gas-phase dissociation Nb(NtBu)⁻ → Nb + NtBu⁻
functional: ωB97M-V//ωB97X-D3(BJ)
remark: not checked against measurements; unsure, as CCSD(T) disagrees
E_diss at 0 K: 5.69 eV

the gas-phase dissociation SiMeI2⁻ → SiI2⁻ + CH3
functional: ωB97M-V//ωB97X-D3(BJ)
remark: not checked against measurements
E_diss at 0 K: 3.04 eV

gas-phase dissociation LaH(OMe)2⁺ (rearranged) → La(OMe)2⁺ + H
functional: ωB97M-V//ωB97X-D3(BJ)
remark: not checked against measurements
E_diss at 0 K: 0.63 eV

gas-phase reaction HfH2F2⁻ → HfH2F⁻ + F
functional: ωB97M-V//ωB97X-D3(BJ)
remark: not checked against measurements
E_diss at 0 K: 6.95 eV

the gas-phase dissociation SiH2(NCO)⁺ → SiH2 + NCO⁺
functional: ωB97M-V//ωB97X-D3(BJ)
remark: not checked against measurements
E_diss at 0 K: 8.09 eV

gas-phase dissociation GaMe(SMe)⁻ → Ga(SMe) + CH3⁻
functional: ωB97M-V//ωB97X-D3(BJ)
remark: not checked against measurements
E_diss at 0 K: 2.74 eV

Cl⁻ + SiBr dissociation channel of isolated SiClBr⁻
functional: ωB97M-V//ωB97X-D3(BJ)
remark: not checked against measurements
E_diss at 0 K: 2.12 eV

the gas-phase dissociation ZnCl(NC4H8)⁻ → ZnCl + NC4H8⁻, ligand: pyrrolidino
functional: ωB97M-V//ωB97X-D3(BJ)
remark: not checked against measurements
E_diss at 0 K: 2.87 eV

gas-phase dissociation RhMeF2⁺ → RhMeF⁺ + F
functional: ωB97M-V//ωB97X-D3(BJ)
remark: not checked against measurements
E_diss at 0 K: 2.88 eV

gas-phase dissociation Ge(allyl)Cl3⁻ → Ge(allyl)Cl2⁻ + Cl
functional: ωB97M-V//ωB97X-D3(BJ)
remark: not checked against measurements
E_diss at 0 K: 2.25 eV

the gas-phase dissociation ZrMeF2⁺ → ZrMeF + F⁺
functional: ωB97M-V//ωB97X-D3(BJ)
remark: not checked against measurements; a ground state's spin is unsure
E_diss at 0 K: 17.15 eV

loss of OH from gas-phase TiF2(OH)⁺ to form TiF2⁺
functional: ωB97M-V//ωB97X-D3(BJ)
remark: not checked against measurements
E_diss at 0 K: 4.25 eV

formation of the I⁺ fragment ion from gaseous GeBrI⁺ by neutral loss of GeBr
functional: ωB97M-V//ωB97X-D3(BJ)
remark: not checked against measurements
E_diss at 0 K: 3.67 eV

gas-phase dissociation Ru(allyl)Br(CO)⁻ → Ru(allyl)(CO)⁻ + Br
functional: ωB97M-V//ωB97X-D3(BJ)
remark: not checked against measurements; a ground state's spin is unsure
E_diss at 0 K: 4.29 eV

the gas-phase dissociation Hf(NH2)(NMe2)2⁻ → Hf(NMe2)2⁻ + NH2
functional: ωB97M-V//ωB97X-D3(BJ)
remark: not checked against measurements
E_diss at 0 K: 4.47 eV

gas-phase dissociation Ni(OH)(acac)⁻ → Ni(OH) + acac⁻, acac: acetylacetonato
functional: ωB97M-V//ωB97X-D3(BJ)
remark: not checked against measurements
E_diss at 0 K: 2.56 eV

gas-phase dissociation Ta(CH2Ph)Cl4⁺ → Ta(CH2Ph)Cl3⁺ + Cl
functional: ωB97M-V//ωB97X-D3(BJ)
remark: not checked against measurements
E_diss at 0 K: 1.87 eV

the gas-phase dissociation SiH(NHtBu)2⁺ → SiH(NHtBu)⁺ + NHtBu
functional: ωB97M-V//ωB97X-D3(BJ)
remark: not checked against measurements
E_diss at 0 K: 5.23 eV

loss of neutral NH3 from W(CO)3(NH3)⁻ to form W(CO)3⁻ in the gas phase
functional: ωB97M-V//ωB97X-D3(BJ)
remark: not checked against measurements
E_diss at 0 K: 0.78 eV

formation of the S⁺ fragment ion from gaseous WSF4⁺ by neutral loss of WF4
functional: ωB97M-V//ωB97X-D3(BJ)
remark: not checked against measurements
E_diss at 0 K: 3.99 eV

I⁻ + Fe(CO) dissociation channel of isolated FeI(CO)⁻
functional: ωB97M-V//ωB97X-D3(BJ)
remark: not checked against measurements; spin-contaminated; a ground state's spin is unsure
E_diss at 0 K: 2.28 eV

breakup of free HfCl(OH)⁺ into the OH⁺ fragment ion and its neutral partner HfCl
functional: ωB97M-V//ωB97X-D3(BJ)
remark: not checked against measurements
E_diss at 0 K: 11.56 eV

gas-phase dissociation BH2(SiMe3)⁻ → BH(SiMe3)⁻ + H
functional: ωB97M-V//ωB97X-D3(BJ)
remark: not checked against measurements
E_diss at 0 K: 4.07 eV

gas-phase dissociation InMe2Et⁺ → InMeEt⁺ + CH3
functional: ωB97M-V//ωB97X-D3(BJ)
remark: not checked against measurements
E_diss at 0 K: 0.86 eV